Within SevenNet-0 (machine-learned potential), Ag3PS4 (space group I-42m) is found to have a Voigt–Reuss–Hill shear modulus of 8.75 GPa, an aggregate Young's modulus Y (VRH) of 24.76 GPa, an elastic constant C11 of 59.97 GPa, an elastic constant C12 of 48.93 GPa, an elastic constant C13 of 43.07 GPa and an elastic constant C33 of 52.36 GPa.
Br3 Cl2 I1 In2 Mg2 (space group Fmmm) was studied in PBEsol, where its Voigt–Reuss–Hill shear modulus equals 16.75 GPa, its aggregate Young's modulus Y (VRH) equals 42.61 GPa, its highest Γ-point phonon frequency of the simulation cell equals 342.6 cm⁻¹, its Poisson's ratio (Voigt–Reuss–Hill average) equals 0.272, its vL (polycrystal) equals 3.559 km s⁻¹ and its vt (polycrystal) equals 1.992 km s⁻¹.
Ti2NAs (space group R3m) was studied in MACE-MPA-0 (machine-learned potential), where its Voigt–Reuss–Hill shear modulus equals 92.88 GPa, its aggregate Young's modulus Y (VRH) equals 241.5 GPa, its elastic constant C11 equals 305.5 GPa, its elastic constant C12 equals 147.3 GPa, its elastic constant C13 equals 158.2 GPa and its elastic constant C33 equals 276.0 GPa.
zinc orthosilicate (Zn2SiO4) (space group I-42m) was studied in MACE-MPA-0 (machine-learned potential), where its Voigt–Reuss–Hill shear modulus equals 36.92 GPa, its aggregate Young's modulus Y (VRH) equals 98.60 GPa, its elastic constant C11 equals 135.3 GPa, its elastic constant C12 equals 78.35 GPa, its elastic constant C13 equals 86.64 GPa and its elastic constant C33 equals 123.7 GPa.
intermetallic RhSn2 (space group Fm-3m) was studied in SevenNet-0 (machine-learned potential), where its Voigt–Reuss–Hill shear modulus equals 15.14 GPa, its aggregate Young's modulus Y (VRH) equals 42.89 GPa, its elastic constant C11 equals 105.0 GPa, its elastic constant C12 equals 75.33 GPa, its elastic constant C44 equals 15.36 GPa and its Poisson's ratio (Voigt–Reuss–Hill average) equals 0.416.
Within Stillinger-Weber (force field), Hg4 Se1 Te3 (space group Pm) is found to have a Voigt–Reuss–Hill shear modulus of 15.25 GPa, an aggregate Young's modulus Y (VRH) of 41.05 GPa, a Poisson's ratio (Voigt–Reuss–Hill average) of 0.346, a vL (polycrystal) of 2.820 km s⁻¹, a vt (polycrystal) of 1.369 km s⁻¹ and a ΘD (elastic) of 143.9 K.
Ga4 Se3 Te3 (space group P1) was studied in PET-OMat-S (machine-learned potential), where its Voigt–Reuss–Hill shear modulus equals 16.33 GPa, its aggregate Young's modulus Y (VRH) equals 39.28 GPa, its highest Γ-point phonon frequency of the simulation cell equals 259.0 cm⁻¹, its excess enthalpy over a mechanical mixture of Cc Ga2Se3 and Cc Ga2Te3 equals 1.646 meV atom⁻¹, its Poisson's ratio (Voigt–Reuss–Hill average) equals 0.203 and its vL (polycrystal) equals 2.968 km s⁻¹.
Within PET-MAD-S 1.6 (machine-learned potential), SrAuP (strontium gold phosphide) (space group P-6m2) is found to have a Voigt–Reuss–Hill shear modulus of 41.05 GPa, an aggregate Young's modulus Y (VRH) of 101.6 GPa, an elastic constant C11 of 145.9 GPa, an elastic constant C12 of 44.98 GPa, an elastic constant C13 of 32.52 GPa and an elastic constant C33 of 88.28 GPa.